r2SCAN predicts that a (010) slab of Mn2PAs in Pmn21, orthorhombic (10.6 Å thick film) (remark: doubtful) has a WF of 4.90 eV.
PBEsol predicts that a (110) slab of TaWMoSi6 in I4mm, tetragonal (6.8 Å thick film) has a WF of 4.30 eV.
r2SCAN predicts that a (11-20) slab of Co4Cu3 in R-3m, rhombohedral (3.7 Å thick film) has a WF of 4.35 eV.
r2SCAN gives a (101) slab of ScTa2Ga4 in I4/mmm, tetragonal (8.4 Å thick film) a WF of 4.65 eV.
HISS gives a (100) slab of CoPt2 in I4/mmm, tetragonal (6.7 Å thick film) (remark: doubtful) a WF of 4.56 eV.
LDA predicts that the (100) surface of CoNi2Zn in I4/mmm (5.3 Å film) has a WF of 4.77 eV.
r2SCAN predicts that a (100) slab of Ru2CuO6 in P42/mnm, tetragonal (4.5 Å thick film) has a WF of 6.38 eV.
r2SCAN predicts that a neutral Se vacancy in a sheet of Nb2CSSe (35-atom cell) (remark: doubtful) has a WF of 5.21 eV.
PBEsol predicts that the (110) surface of FePdNi4 in C2/m (6.4 Å film) has a WF of 4.88 eV.
HISS predicts that a (110) thin film of V3W6Cr2 (thickness: approx. 8 Å, indexing: ordered cell, substitution: Mo for outermost Cr) has a WF of 4.71 eV.
HSE12s gives the (100) surface of Y2Rh2Zn in C2/c (9.5 Å film) a WF of 3.22 eV.
r2SCAN gives a sheet of Pt4S2Se3Te3 in Cm (2 layers) (remark: doubtful) a WF of 4.22 eV.
r2SCAN gives a (10-11) slab of Ca3Mg4Y2 in P-3m1, trigonal (12.9 Å thick film) a WF of 3.06 eV.
LDA gives a (10-10) slab of Y3RuIn3Ge2 in P-62m, hexagonal (6.3 Å thick film) a WF of 3.65 eV.
r2SCAN gives the (100) surface of Sc2Zn in Pnma (9.2 Å film) a WF of 2.92 eV.
PBEsol predicts that a (100) slab of Pd8AuSn2 in C2/m, monoclinic (13.3 Å thick film) has a WF of 4.61 eV.